1. amorphous SiO2 with 4.1 F per nm², bis(ethylbenzene)molybdenum adsorbed, 1.45 nm² cell: HSE06-D3(BJ)//r²SCAN+rVV10 (remark: not checked against measurements; a structure isn't fully relaxed; one patch of a glass that a learned potential made; the slab has a lower form) non-dissociative adsorption energy (negative if bound) -0.86 eV
2. a-HfO2 with a surface OH coverage of 6.7 per nm², tetrakis(dimethylamido)hafnium adsorbed on a full inhibitor layer of octylphosphonic acid (bound by OctPO3H2 + OH* → PC8H17O3* + H* + H2O; 5.0 per nm²), surface cell area 1.19 nm²: rev-vdW-DF2//r²SCAN+rVV10 (remark: not checked against measurements; one patch of a glass that a learned potential made; the reference layer relaxed to a lower form) non-dissociative adsorption energy (negative if bound) -0.53 eV
3. (111)-oriented TiN terminated by a full monolayer of NH instead of the next plane of nitrogen, tricarbonyl(2,3-dimethylbutadiene)ruthenium adsorbed, surface cell area 0.93 nm²: rev-vdW-DF2//r²SCAN+rVV10 (remark: not checked against measurements) non-dissociative adsorption energy (negative if bound) -0.55 eV
4. pristine W(110), tris(tert-butoxy)(hydroxy)silane adsorbed on a full inhibitor layer of butanethiol (bound by BuSH → C4H9S* + ½ H2; 6.1 per nm²), less one molecule per cell,, surface cell area 1.48 nm²: optB88-vdW//r²SCAN+rVV10 (remark: not checked against measurements; the reference layer relaxed to a lower form) non-dissociative adsorption energy (negative if bound) -1.01 eV